LDA gives Mg2MnSe3 (space group C2/m) (remark: doubtful: it includes the strain energy of another functional's geometry) an enthalpy of formation of -0.90 eV per atom.
PBEsol gives As6Ga5In (space group P3m1) an enthalpy of formation of -0.27 eV per atom.
PET-OMat-S (machine-learned potential) gives Cu2Th (space group P6/mmm) an enthalpy of formation of -0.20 eV per atom.
RPBE predicts that Fe7Co4Ni3 (space group P4/mmm) (remark: doubtful: it includes the strain energy of another functional's geometry) has an enthalpy of formation of -0.02 eV per atom.
r²SCAN gives Al3As2N (space group P3m1) an enthalpy of formation of -0.56 eV per atom.
PBE+D4 gives Al2As2KLa (space group Pm) an enthalpy of formation of -0.40 eV per atom.
PET-MAD-S 1.6 (machine-learned potential) gives As2Au3In3N2 (space group P4mm) an enthalpy of formation of 0.49 eV per atom.
SevenNet-0 (machine-learned potential) predicts that GeO2SnTe2 (space group Cmmm) has an enthalpy of formation of -0.61 eV per atom.
PET-OMat-S (machine-learned potential) gives MnSiY (space group P4/nmm) an enthalpy of formation of -0.61 eV per atom.
PW91 predicts that Al2PAs (space group P-4m2) (P-4m2 order with 22% unlike pairs) has an enthalpy of formation of -0.60 eV per atom.
PET-OMat-S (machine-learned potential) gives Ag2PdSn (space group P3m1) an enthalpy of formation of -0.06 eV per atom.
PBEsol gives PdPtSi2 (space group Pmc21) (remark: doubtful: it includes the strain energy of another functional's geometry) an enthalpy of formation of -0.66 eV per atom.
PBEsol predicts that InPb2ReO6 (space group Fm-3m) has an enthalpy of formation of -1.33 eV per atom.
LDA predicts that BiTaTe4 (space group P2/m) has an enthalpy of formation of -0.14 eV per atom.
PBE predicts that ZnGeAs2 (space group R3m) has an enthalpy of formation of -0.11 eV per atom. Experimentally, ZnGeAs2 (I-42d) has a formation enthalpy of -73.2 kJ/mol.
PBE gives Fe2Mn (space group Cmmm) an enthalpy of formation of 0.07 eV per atom.